First-principles data

Task: estimate the LDA on r2SCAN+rVV10 geometries result for a shorted capacitor of polar (Pca21) Hf0.5Zr0.5O2 (001) between Ti-ended TiN(111) electrodes (8 cation planes thick, ordered alloy, rock-salt TiN strained to fit the film, abrupt single-domain model, polarization counted from cubic fluorite, with 1/2 F added for each outermost cation at its top interface, polarized away from the top interface) (remark: not checked against measurements; the reference film became distorted at an interface).
Answer: change in the top electron barrier on going from the stoichiometric to the off-stoichiometric interface -0.23 eV

Task: estimate the PBEsol on r2SCAN+rVV10 geometries result for a shorted capacitor of wurtzite Al0.67Sc0.33N (0001) between Al(111) electrodes (8 cation planes thick, ordered alloy with zigzag chains of the rarer cation, fcc Al strained to fit the film, abrupt single-domain model, with 1/3 N added for each outermost cation at its top interface, polarized away from the top interface) (remark: not checked against measurements; an electrode reconstructed; an electrode reconstructed in the reference capacitor).
Answer: change in the top electron barrier on going from the stoichiometric to the off-stoichiometric interface -0.13 eV

Task: estimate the r2SCAN+rVV10 result for a short-circuited TiN(111)/Al$_{0.67}$Sc$_{0.33}$N(0001)/TiN(111) capacitor with a wurtzite film and Ti-terminated electrodes (8 cation planes thick, ordered alloy with zigzag chains of the rarer cation, rock-salt TiN strained to fit the film, abrupt single-domain model, with 1 N added for each outermost cation at its top interface, polarized away from the top interface) (remark: not checked against measurements; the electrode is strained by up to 5.6%; an electrode reconstructed).
Answer: change in the top electron barrier on going from the stoichiometric to the off-stoichiometric interface 1.34 eV

Q: What does LDA on r2SCAN+rVV10 geometries give for a tetragonal PbTiO$_{3}$(001) thin film (space group P4mm) with platinum (001) top and bottom electrodes shorted together (17 cation planes thick, ending in PbO, fcc Pt strained to fit the film, single domain, with Ba in place of all the outermost cations at its top interface, polarized away from the top interface) (remark: not checked against measurements; an interface reacted)?
A: The change in the top electron barrier on going from the stoichiometric to the off-stoichiometric interface is 0.16 eV.

Task: estimate the TASK on r2SCAN+rVV10 geometries result for a ferroelectric Pca2_1 Hf$_{0.5}$Zr$_{0.5}$O$_{2}$(001) film sandwiched between W(110) electrodes under short-circuit conditions (8 cation planes thick, ordered alloy, bcc W strained to fit the film, abrupt single-domain model, polarization counted from cubic fluorite, with 1 O added for each outermost cation at its top interface, polarized toward the top interface) (remark: not checked against measurements).
Answer: change in the top electron barrier on going from the stoichiometric to the off-stoichiometric interface -0.52 eV

Task: estimate the PBEsol on r2SCAN+rVV10 geometries result for a shorted capacitor of polar (Pca21) Hf0.5Zr0.5O2 (111) between Ru(0001) electrodes (6 cation planes thick, ordered alloy, hcp Ru strained to fit the film, abrupt single-domain model, polarization counted from cubic fluorite, with 1/2 N added for each outermost cation at its top interface, polarized toward the top interface) (remark: not checked against measurements).
Answer: change in the top electron barrier on going from the stoichiometric to the off-stoichiometric interface 0.14 eV

Task: estimate the r2SCAN+rVV10 result for a shorted capacitor of polar (Pca21) Hf0.5Zr0.5O2 (001) between Mo(110) electrodes (8 cation planes thick, ordered alloy, bcc Mo strained to fit the film, abrupt single-domain model, polarization counted from cubic fluorite, with 1/2 O added and 1/2 H added for each outermost cation at its top interface, polarized toward the top interface) (remark: not checked against measurements).
Answer: change in the top electron barrier on going from the stoichiometric to the off-stoichiometric interface 0.07 eV

Q: What does r2SCAN+rVV10 give for a P4mm BaTiO$_{3}$(001) ferroelectric capacitor with SrO-terminated SrRuO$_{3}$(001) top and bottom electrodes in short circuit (17 cation planes thick, ending in TiO2, cubic perovskite SrRuO3 strained to fit the film, abrupt single-domain model, with Hf in place of all the outermost cations at its top interface, polarized toward the top interface) (remark: not checked against measurements)?
A: The change in the top electron barrier on going from the stoichiometric to the off-stoichiometric interface is 0.04 eV.

Task: estimate the LDA on r2SCAN+rVV10 geometries result for a short-circuited Pt(111)/wurtzite Al$_{0.67}$Sc$_{0.33}$N(0001)/Pt(111) capacitor (8 cation planes thick, ordered alloy with zigzag chains of the rarer cation, fcc Pt strained to fit the film, abrupt single-domain model, with 2/3 N added for each outermost cation at its top interface, polarized toward the top interface) (remark: not checked against measurements).
Answer: change in the top electron barrier on going from the stoichiometric to the off-stoichiometric interface 0.00 eV